Computed values

At the HISS level, substitutional Y on the Al site in alpha-aluminum oxide (space group R-3c) (total magnetic moment 1 μB for q = +1 and 0 μB for q = 0) (remark: from an extrapolated curve; such barriers missed their lab check, and real ones can be far lower) shows a ΔE_b for hole capture, q = 0 (classical, from potential energy curves along the configuration coordinate) of 0.10 eV and a Marcus barrier for valence-band hole capture by the 0 charge state of 0.11 eV.
At the LAK on r2SCAN geometries level, an O atom (bonded to 1 In and 2 Ga; 3.39 Å from the defect) at an O vacancy holding two H (charge +2; as one H on metal and a hydroxyl; the missing O was bonded to 3 In and 1 Zn; nearest metals Zn at 1.7 Å, In at 2.2 Å, In at 2.3 Å, In at 2.5 Å and Zn at 3.0 Å) in amorphous InGaZnO4 (remark: such values missed their lab check; a learned potential made the glass) shows a ¹⁷O C_Q of 4.36 MHz.
According to HSE06 on r2SCAN geometries, an In atom (with a share of the trapped electrons; neighbours O at 2.11, 2.18, 2.21 and 2.38 Å; nearest metal Ga at 2.76 Å; 3.03 Å from the defect) at interstitial H (charge -1; as a hydroxyl; nearest metals Zn at 2.7 Å, Ga at 2.7 Å, Zn at 2.7 Å, In at 2.8 Å and In at 3.0 Å) in amorphous In-Ga-Zn-O (In:Ga:Zn = 4:2:3) (remark: such values missed their lab check, which had only other elements; a learned potential made the glass; metals trap two of the electrons, and in HSE06 such forms are almost never as stable as charge +1; includes a lasting rearrangement of the glass; the sign means little, as η is near 1) has a quadrupole coupling constant C_Q of ¹¹⁵In of -222 MHz and an asymmetry parameter η of the electric field gradient tensor of 0.98.
At the HSE06 on r2SCAN+rVV10 geometries level, Mg+Ta co-substituted rocksalt AlN (cation-site fractions: 25% Mg, 12.5% Ta) (zero stress, one Al30Mg12Ta6N48 special quasirandom structure (SQS)) (remark: the same calculation in r2SCAN+rVV10 missed its lab check) shows a ΔE vs. wurtzite (B4) of 103.2 meV per formula unit.
According to rev-vdW-DF2//r2SCAN+rVV10, the reaction HF(g) → HF(surface, split or whole) on initially clean bixbyite In2O3(111) after adsorption of 10.1 HF/nm² (cell area 1.78 nm²) (remark: not checked against measurements; a rebuilt layer, which a real surface needn't reach) has a coverage-averaged reaction energy, 0 → this coverage of -1.13 eV and a mean energy change of the reaction on going from 6.8 nm⁻² to this coverage of -0.85 eV.
According to RPBE, substitutional Mn at the Ir site of the Σ5 (310)[001] symmetric tilt grain boundary in CsCl-type IrAl (0.85 nm² per solute atom) (remark: not checked against measurements) has a Rice-Wang change in work of separation per solute atom, solute at its most stable site on either fracture surface (negative if embrittling) of -0.52 eV.
According to r2SCAN+rVV10, the band of the symmetric Si-Cl stretch of Cl bonded to Si (one mode per cell) at the reacting site after the step SiH2Cl2(g) → SiHCl2* + H* (at two bonded surface atoms (bare Ge and bare Ge)) on otherwise H-covered Ge(110) (1.4 nm² cell) (remark: the product may have lower forms) has an average length of the bonds undergoing the stretching vibration of 2.056 Å, a Cartesian IFC between the bonded atoms in the bond direction of 14.4 eV/Å² and a fraction of the band's vibrational character from the assigned motion of 75 %.
At the r2SCAN+rVV10//rev-vdW-DF2 level, Ni(CH2CHCH2)Cp adsorbed on Al/Ni-terminated NiAl(110) precovered with 3.2 I per nm² (0.94 nm² cell) (remark: the same calculation in rev-vdW-DF2 missed its lab check on clean surfaces) shows a formation energy (against Ni(CH2CHCH2)Cp(g)) of -0.70 eV and a shift in adsorption energy vs. the clean surface (positive if weaker) of -0.03 eV.
According to B2GP-PLYP-D3(BJ)//ωB97X-D3(BJ), the gas-phase dissociation RhI3 → RhI2 + I (remark: not checked against measurements; includes a large, rough spin-orbit shift; a ground state's spin is unsure) has a BDE(0 K) of 2.27 eV.
At the rev-vdW-DF2 level, F in place of one Co atom 1.9 Å below the ferromagnetic Co(0001) surface shows a vertical offset of F above the highest atoms of the clean substrate of -1.38 Å, a distance of F from the ideal lattice position of 0.56 Å, a closest fluorine–cobalt contact distance of 2.08 Å, an AIM atomic charge q_F of -0.71 e, a change in the slab's magnetic moment of -0.5 μB and a maximum atomic displacement d_max in the host of 0.10 Å.
At the optB88-vdW//r2SCAN+rVV10 level, RuO4 adsorbed on a full inhibitor layer of hexafluoroacetylacetone (enol) (bound by Hhfac + NH2* → C5HO2F6* + NH3; 1.7 per nm²) on amorphous Si3N4 with 4.3 NH2 and 4.3 NH per nm² (1.16 nm² cell) (remark: not checked against measurements; one patch of a glass that a learned potential made; the slab has a lower form) shows a molecular adsorption energy, E(surface + molecule) − E(surface) − E(molecule) of -0.56 eV.
According to DFT (r2SCAN), interstitial C at the coincidence interface of Si-terminated NiSi2(111) with Ti-terminated TiN(111) (areal solute density 1/0.88 nm⁻², commensurate 7:12 surface cells, θ = 10.9°, ε(TiN) = -2.8%, -2.8%) (remark: this method missed its lab check; an idealized interface, with no sites tried inside the TiN; the conductor would break within itself first) has a ΔW_sep per solute atom (Rice-Wang), solute on the NiSi2 fracture surface, negative for embrittlement of 1.05 eV and a segregation-induced change in W_sep per unit area (solute staying on the NiSi2 fracture surface) of 0.19 J/m2.